Calculated properties

We ran r2SCAN+rVV10 on a top Cu atom (originally bonded to 3 Cl) carrying 2 N2H4 on CuCl (110) (periodic surface cell, 1.60 nm² in area) (remark: the whole slab distorted, so it may not be the real surface) and found that its Bader charge of the Cu atom is 0.60 e, its total Bader charge of the ligands is 0.30 e, its outward displacement of the Cu atom is 1.64 Å, its length of the Cu atom's shortest bond to the surface is 2.59 Å and its number of the Cu atom's remaining bonds to the surface is 1. We ran r2SCAN on Cu on Al's site in GaAl3P4 in P-43m (an ordered alloy) (remark: this charge state isn't settled) and found that its Bader charge of the Cu atom (defect charge 0) is 0.39 e. We ran r2SCAN on substitutional copper on the aluminum site in AlInP2 in P-4m2 and found that its Bader charge of the Cu atom (defect charge +1) is 0.41 e, its Bader charge of the Cu atom (defect charge 0) is 0.41 e, its Bader charge of the Cu atom (defect charge -1) is 0.39 e and its Bader charge of the Cu atom (defect charge -2) is 0.30 e.